DFT results

- Al–O bond cleavage in Al(OH)F(H2O)-OAl(OH)2(H2O) (a cluster model of Al2O3) by H2O2 in aqueous solution with the reagent's O–O bond left intact, with 3 extra explicit water molecules and 1 M etchant, route where the new group first attaches to the metal: ωB97M-V/SMD//B3LYP-D4 (remark: this method missed its lab check; includes the metal's uptake of water; the metal may hold too few waters; forms with a further bridge, which can be much lower, were left out) relative Gibbs energy of the post-reaction complex (25 °C, separated reactants as zero) 17.1 kJ mol⁻¹
- the aqueous cleavage of the Ga-As bond of Ga(OH)2(H2O)-AsH2 (a cluster model of GaAs) by H3PO4, 6 further explicit waters, etchant at 1 mol/L, a path on which the metal first binds the new group: ωB97M-V/SMD//B3LYP-D4 (remark: this method missed its lab check; a structure keeps a stray imaginary mode; includes the metal's uptake of water; the metal may hold too few waters) relative Gibbs energy of the post-reaction complex (25 °C, separated reactants as zero) -30.5 kJ mol⁻¹
- Si nitride Si-N bond cleavage by OH⁻ (Si(OH)3-NHSi(OH)3 cluster, aqueous phase), explicit solvation by 3 further H2O, 1 mol dm⁻³ etchant, by an associative mechanism: PBE0-D3(BJ)/SMD//B3LYP-D4 (remark: this method missed its lab check) relative Gibbs energy of the post-reaction complex (25 °C, separated reactants as zero) -63.4 kJ mol⁻¹
- the aqueous cleavage of the Si-N bond of Si(NHSiH3)2F-NHSiH3 (a cluster model of silicon nitride) by HF with acetic acid, 3 further explicit waters, etchant at 1 mol/L, its parts already together, associative path: PBE0-D3(BJ)/SMD//B3LYP-D4 (remark: this method missed its lab check) relative Gibbs energy of the post-reaction complex (25 °C, separated reactants as zero) -29.4 kJ mol⁻¹
- reaction of HF with Si(OH)3–OSi(OH)3 (model compound for SiO2) that cleaves the Si–O linkage in aqueous solution, explicit solvation by 3 further H2O, 1 mol dm⁻³ etchant, by an associative mechanism: r2SCAN-D4/SMD//B3LYP-D4 (remark: this method missed its lab check) relative Gibbs energy of the post-reaction complex (25 °C, separated reactants as zero) -6.9 kJ mol⁻¹
- the aqueous cleavage of the In-O bond of [In(OH)3-OSi(OH)3]⁻ (a cluster model of a silicate of In) by HF with H3O⁺, 3 further explicit waters, etchant at 1 mol/L, its parts already together, a path on which the metal first binds the new group: ωB97M-V/C-PCM//B3LYP-D4 (remark: this method missed its lab check; includes the metal's uptake of water; the metal may hold too few waters; forms with a further bridge, which can be much lower, were left out) relative Gibbs energy of the post-reaction complex (25 °C, separated reactants as zero) -105.6 kJ mol⁻¹
- aqueous cleavage of the Si-O bond of Si(OSiH3)(OH)2-OSiH3 (a cluster model of SiO2) by water (helped by NH4⁺), explicit solvation by 3 further H2O, 1 mol dm⁻³ etchant, by an associative mechanism: ωB97M-V/SMD//B3LYP-D4 (remark: this method missed its lab check) relative Gibbs energy of the post-reaction complex (25 °C, separated reactants as zero) 35.3 kJ mol⁻¹
- aqueous cleavage of the Si-F bond of Si(OSiH3)(OH)2-F (a cluster model of fluorinated SiO2) by acid hydrolysis with H3O⁺, explicit solvation by 3 further H2O, 1 mol dm⁻³ etchant, by an associative mechanism: r2SCAN-D4/SMD//B3LYP-D4 (remark: this method missed its lab check; probably too high, as the hydronium must stay beside the bond) relative Gibbs energy of the post-reaction complex (25 °C, separated reactants as zero) 55.7 kJ mol⁻¹
- oxidative attack of H2O2 on the Ge–Si bond of the Ge(SiH3)(OH)2–SiH3 cluster model of SiGe in water, stepwise oxidation mechanism, 3 additional explicit waters, etchant concentration 1 mol/L: DLPNO-CCSD(T)/CBS//B3LYP-D4 plus ωB97M-V/SMD solvation (remark: this method missed its lab check) relative Gibbs energy of the post-reaction complex (25 °C, separated reactants as zero) -446.3 kJ mol⁻¹
- aqueous cleavage of the Si-N bond of SiH(NH2)2-NHSiH3 (a cluster model of hydrogen-rich nitride or polysilazane) by F⁻, explicit solvation by 3 further H2O, 1 mol dm⁻³ etchant, by an associative mechanism: r2SCAN-D4/SMD//B3LYP-D4 (remark: this method missed its lab check) relative Gibbs energy of the post-reaction complex (25 °C, separated reactants as zero) -8.4 kJ mol⁻¹
- the aqueous cleavage of the Si-Ge bond of SiH2(OH)-Ge(GeH3)3 (a cluster model of SiGe) by OH⁻, 3 further explicit waters, etchant at 1 mol/L, associative path: PBE0-D3(BJ)/SMD//B3LYP-D4 (remark: this method missed its lab check) relative Gibbs energy of the post-reaction complex (25 °C, separated reactants as zero) -61.0 kJ mol⁻¹
- aqueous Si–O hydrolysis (cluster: Si(OSiH3)2F-OSiH3, model for: SiO2, reagent: H2O, assisting species: H2SO4), 1 M pre-complexed etchant, +3 explicit H2O, associative route: ωB97M-V/C-PCM//B3LYP-D4 (remark: this method missed its lab check) relative Gibbs energy of the post-reaction complex (25 °C, separated reactants as zero) 47.0 kJ mol⁻¹
- reaction of HCl with InCl2(H2O)–PH2 (model compound for InP) that cleaves the In–P linkage in aqueous solution, 3 additional explicit water molecules, 1 M preassociated etchant, incoming ligand binds to the metal first: PBE0-D3(BJ)/SMD//B3LYP-D4 (remark: this method missed its lab check; includes the metal's uptake of water; the metal may hold too few waters) relative Gibbs energy of the post-reaction complex (25 °C, separated reactants as zero) -9.6 kJ mol⁻¹
- reaction of HF with GeCl3–OGeH3 (model compound for GeO2) that cleaves the Ge–O linkage in aqueous solution, explicit solvation by 3 further H2O, 1 mol dm⁻³ etchant, by an associative mechanism: ωB97M-V/C-PCM//B3LYP-D4 (remark: this method missed its lab check) relative Gibbs energy of the post-reaction complex (25 °C, separated reactants as zero) 21.0 kJ mol⁻¹
- Si nitride Si-N bond cleavage by F⁻ (Si(NH2)3-NHSiH3 cluster, water as solvent), explicit solvation by 3 further H2O, 1 mol dm⁻³ etchant, by an associative mechanism: ωB97M-V/SMD//B3LYP-D4 (remark: this method missed its lab check) relative Gibbs energy of the post-reaction complex (25 °C, separated reactants as zero) 9.0 kJ mol⁻¹
- the aqueous cleavage of the Si-Ge bond of Si(OSiH3)3-GeH3 (a cluster model of SiGe under its native oxide) by HF2⁻, 3 further explicit waters, etchant at 1 mol/L, associative path: ωB97M-V/C-PCM//B3LYP-D4 (remark: this method missed its lab check) relative Gibbs energy of the post-reaction complex (25 °C, separated reactants as zero) -92.3 kJ mol⁻¹